HfO2, primary O recoil, P2₁/c baddeleyite, a < b < c, β = 99°, CN = 4 (Hf), 192-atom box at 0 K | r²SCAN molecular dynamics (remark: this method missed its lab check in oxides; may be off, as a trajectory didn't conserve energy well) | lowest displacement threshold among 12 trial directions, for any lasting damage: 13.7 eV | Ed,min for a Frenkel pair of any atom, not just the primary knock-on atom, over 12 directions tried: 13.7 eV
H_i near the o-HfO2(100)/a-SiO2 interface, 1.9 Å into the amorphous SiO2 from interface 1, bonded to 1 O at charge +1, bonded to 1 Si at charge -1, Fermi level at the VBM of orthorhombic HfO2, against H2 molecules | HISS (remark: one site in one model; the H stays a proton, with its electrons on the stack's own atoms; not checked against measurements) | formation energy (q = 0): 1.78 eV
CoSi2 (space group Fm-3m), interstitial O, most stable site, O taken from O2 gas | PBEsol on rescaled r²SCAN geometries (remark: not checked against measurements) | dissolution energy neglecting zero-point vibrations: -1.00 eV | energy of solution corrected for zero-point vibrations using r2SCAN frequencies: -0.97 eV
LaF3(0001), reaction La(OiPr)2* + F* + iPrOH(g) → La(OiPr)3* + HF(g) at a top La atom (originally bonded to 9 F), 1.33 nm² cell | r²SCAN+rVV10 (remark: not checked against measurements) | ligand-uptake reaction energy: 0.45 eV
hydroxylated α-Al2O3(0001) surface with 15.3 bridging OH groups per nm², N atom (bonded to 2 C and In; accepting an H bond from O; one of 3 alike) of intact adsorbed In(NMe2)3, surface coverage 0.73 nm⁻² | r²SCAN on r²SCAN+rVV10 geometries | ground-state q_Bader(N): -1.23 e | atoms-in-molecules (AIM) charge on N with the core vacancy present and its charge counted: -1.18 e | change in adsorbate Bader electron population from the ground state to the core-hole state (overestimates electron transfer): 0.15 | range of initial-state N 1s core-level shifts among like atoms (max − min): 0.20 eV
tetragonal perovskite BaTiO3, Cu substituting for Ti | DFT-r2SCAN (remark: the perfect host is probably unstable at 0 K; this charge state isn't settled) | nearest-neighbor Cu-O distance (charge state +1): 1.91 angstrom | distance of the Cu atom from the lattice site, charge +1: 0.09 angstrom
α-cristobalite SiO2(101) with 4.9 single Si-OH groups per nm², reaction O-Si(OEt)3* + H2O + H2O → O-Si(OH)(OEt)2* + EtOH + H2O (co-reactant's ligand exchange; following O-H* + Si(OEt)4 → O-Si(OEt)3* + EtOH; the grafted Si is bonded to one O of the surface), 1.63 nm² simulation cell | RPBE//r²SCAN+rVV10 (remark: not checked against measurements) | E_ads of both co-adsorbed molecules before reaction (negative if bound): -0.59 eV | overall reaction energy, from separated reactants to separated products: -0.18 eV | E_rxn at the most stable site found (separated products vs. separated reactants): -0.16 eV | reaction energy from separated reactants to adsorbed products, before desorption: 0.26 eV | combined desorption energy of both gas-phase products: -0.44 eV
CH3N adsorbed on Al/Cu-terminated η2-CuAl (001) (b < c < a axis convention) | rev-vdW-DF2 | shortest N–Al bond length between adsorbate and surface: 1.88 angstrom | longest C-H bond length in the adsorbate: 1.12 angstrom | internal C-N bond length of the adsorbate: 1.45 angstrom
clean GaN(0001)-2×2 with Ga adatoms, reaction B(C2H5)3(g) → B(C2H5)2* + C2H5* (dissociative adsorption; B(C2H5)2 goes to the Ga adatom and C2H5 to the Ga rest atom) at an adatom and the nearest rest atom (bare Ga and bare Ga), 1.05 nm² cell | r²SCAN+rVV10 (remark: not checked against measurements) | E_ads of the unreacted molecule (negative = bound): -0.91 eV | overall reaction energy, from the separated reactants to the product: -0.67 eV
Si-C bond breaking by aqueous F⁻ etchant on SiC or SiCO (both represented by the SiF3-CH2CH2SiH3 cluster), 3 added explicit waters, c(etchant) = 1 mol/L, along the associative path | r²SCAN-D4/SMD//B3LYP-D4 (remark: this method missed its lab check; the change with temperature is unreliable) | log10 of the per-bond transition state theory rate in s⁻¹ at 80 °C in 1 M etchant: -4.3
amorphous InZnO_x (In/Zn = 5/1), In atom (bonded to 6 O; to 5 O without the defect; 2.86 Å from the defect) at interstitial H (charge -1; as a hydroxyl; nearest metals In at 2.5 Å, In at 2.5 Å, In at 2.6 Å, In at 2.9 Å and In at 2.9 Å) | LAK on r²SCAN geometries (remark: such values missed their lab check, which had only other elements; a learned potential made the glass; the structure isn't a minimum in HSE06; it may ionize in a larger cell; metals trap two of the electrons, and in HSE06 such forms are almost never as stable as charge +1; includes a lasting rearrangement of the glass) | ¹¹⁵In C_Q: -169 MHz
hydroxylated h-La2O3(0001) (10.0 OH nm⁻²), band of the bend of OH bonded to three La (mixed with the bend of OH bonded to Hf and La; the 2nd highest in wavenumber of 4 such; one mode per cell) at the reacting site after the step O-H* + O-HfCl3* → (O)2HfCl2* + HCl (earlier: HfCl4 binds at O-H and loses Cl as HCl), slab model with a cell area of 1.2 nm² | DFT-PBEsol (remark: not checked against measurements; one of several forms of this termination; the product may have lower forms) | surface-normal component of the infrared intensity per cell: 2.4 km/mol